{"formula": "ScYN2", "sg": "C2/m", "case": "neutral N monovacancy (next to 1 Sc and 5 Y), 32-atom cell", "xc": "HSE06 hybrid DFT", "calculated max. energy gap near EF [eV]": 0.864, "calculated HOMO-LUMO gap [eV]": 0.000}
{"formula": "Cd3B2O6", "sg": "P-1", "case": "neutral B vacancy (site 1 of 2), 44-atom cell", "xc": "HSE06 hybrid DFT", "calculated max. energy gap near EF [eV]": 2.462, "calculated HOMO-LUMO gap [eV]": 2.462, "total magnetic moment per cell [μ_B]": 1, "largest local magnetic moment (spin contribution) [μ_B]": 0.336}